[MACE-MPA-0 (machine-learned potential)] Sc3S2N (Immm): volume = 15.5 Å³ per atom
[DFT (PBE)] MoSiO4 (Cmmm): volume = 9.6 Å³ per atom